Calculated properties

Within PBE+U, lithium cobalt phosphate (LiCoPO4) (Pc) (element: Li) is found to have a mean binding energy of the Li of 4.38 eV per atom, a mean voltage for removing all the Li of 4.38 V and a swelling with the Li, against the emptied crystal of -8.9 %.
C2 Li1 Mn1 O6 (P2/c) (element: Li) was studied in r2SCAN+U, where its mean binding energy of the Li equals 5.29 eV per atom, its mean voltage for removing all the Li equals 5.29 V, its swelling with the Li, against the emptied crystal equals -4.4 %, its energy above rivals with all the Li removed equals 155 meV per atom and its mean voltage of taking out all its Li equals 5.29 V.
Within r2SCAN+U, LiNiVF7 (C2221) (element: Li) is found to have a mean binding energy of the Li of 4.90 eV per atom, a mean voltage for removing all the Li of 4.90 V, a swelling with the Li, against the emptied crystal of 2.1 %, an energy above rivals with all the Li removed of 32 meV per atom and a mean voltage of taking out all its Li of 4.90 V.
Within r2SCAN+U, LiNiPO4 (Imma) (element: Li) is found to have a mean binding energy of the Li of 5.11 eV per atom, a mean voltage for removing all the Li of 5.11 V, a swelling with the Li, against the emptied crystal of 0.4 %, an energy above rivals with all the Li removed of 190 meV per atom and a mean voltage of taking out all its Li of 5.11 V.